Simulation summary

We ran Stillinger-Weber (force field) on HgCd2TeSe2 [Cm] and found that its highest zone-centre vibration of the computed cell is 241.9 cm⁻¹. When perovskite BaSnO3 is calculated with rVV10, the highest zone-centre vibration of the computed cell is 703.0 cm⁻¹. We ran r²SCAN on In3Al2As2NP2 [Cm] and found that its highest zone-centre vibration of the computed cell is 691.0 cm⁻¹ and its energy of mixing from In3Al2N3P2 and In3Al2As3P2 in the Cm structure is 5.009 meV/atom. We ran r²SCAN on Tl2PbBr2I2 [C2/m] and found that its highest zone-centre vibration of the computed cell is 120.3 cm⁻¹. We ran r²SCAN on Cd2Hg4Se5S [Cm] and found that its highest zone-centre vibration of the computed cell is 262.7 cm⁻¹ and its energy of mixing from CdHg2S3 and CdHg2Se3 in the Cmc21 structure is -0.623 meV/atom. When PtAlGe [F-43m] is calculated with PET-OMat-S (machine-learned potential), the highest zone-centre vibration of the computed cell is 272.6 cm⁻¹. When Li2SrO2 [P-3m1] is calculated with r²SCAN, the highest zone-centre vibration of the computed cell is 586.1 cm⁻¹. We ran r²SCAN on SbVO4 [C2] and found that its highest zone-centre vibration of the computed cell is 893.5 cm⁻¹. We ran SevenNet-0 (machine-learned potential) on ordered Zn0.75Cd0.25S [Pm-3m] and found that its highest zone-centre vibration of the computed cell is 281.0 cm⁻¹. We ran MACE-MPA-0 (machine-learned potential) on Cs2TaOBr3Cl2 [Fmm2] and found that its highest zone-centre vibration of the computed cell is 916.9 cm⁻¹ and its energy of mixing from Cs2TaOCl5 and Cs2TaOBr5 in the I4mm structure is -0.092 meV/atom. We ran r²SCAN on Cr3PtN [Pm-3m] (remark: doubtful) and found that its highest zone-centre vibration of the computed cell is 662.2 cm⁻¹. When B2 AlCo [Pm-3m] is calculated with EAM (force field), the highest zone-centre vibration of the computed cell is 350.3 cm⁻¹. When LiAgAl2Te3Se [Cm] is calculated with HSE06, the highest zone-centre vibration of the computed cell is 377.1 cm⁻¹ and the energy of mixing from LiAgAl2Se4 and LiAgAl2Te4 in the I-42m structure is 8.537 meV/atom. When ordered LaSb0.25As0.75 [Pm-3m] is calculated with PET-OMAD-S (machine-learned potential), the highest zone-centre vibration of the computed cell is 147.6 cm⁻¹ and the energy of mixing from LaSb and LaAs in the Fm-3m structure is 34.49 meV/atom. We ran PET-OMat-S (machine-learned potential) on ordered Pb2SnSTe0.5Se1.5 [C2] and found that its highest zone-centre vibration of the computed cell is 171.0 cm⁻¹. We ran r²SCAN on MgCd2O3 [Cc] and found that its highest zone-centre vibration of the computed cell is 529.9 cm⁻¹. When Mn3ZnS2Te2 [Pm] (sheared by +2.4% between the [001] and [010] axes) is calculated with r²SCAN (remark: doubtful: the differences between the cells may be largely numerical noise or rounding), the highest zone-centre vibration of the computed cell is 314.3 cm⁻¹. When ordered In0.5Ga0.5As [P4/nmm] is calculated with PET-OMAD-S (machine-learned potential), the highest zone-centre vibration of the computed cell is 197.4 cm⁻¹. We ran r2SCAN+D3(BJ) on ZnSb2S [R3m] and found that its highest zone-centre vibration of the computed cell is 337.5 cm⁻¹. When Ba4NiPt [P2/m] is calculated with SevenNet-0 (machine-learned potential), the highest zone-centre vibration of the computed cell is 105.3 cm⁻¹ and the energy of mixing from Ba2Pt and Ba2Ni in the R-3m structure is 3.488 meV/atom. When As2SeSCl2 [Pm] is calculated with SevenNet-0+D3(BJ) (machine-learned potential), the highest zone-centre vibration of the computed cell is 310.9 cm⁻¹. When LaY3Pd4O10 [Pm] is calculated with r²SCAN, the highest zone-centre vibration of the computed cell is 611.5 cm⁻¹ and the energy of mixing from La2Pd2O5 and Y2Pd2O5 in the P42/m structure is 6.393 meV/atom. When BaSr2In4O9 [R32] is calculated with r²SCAN, the highest zone-centre vibration of the computed cell is 673.9 cm⁻¹. We ran r²SCAN on MgCd2Se3 [Cmc21] and found that its highest zone-centre vibration of the computed cell is 280.1 cm⁻¹ and its energy of mixing from CdSe and MgSe in the P63mc structure is 1.409 meV/atom.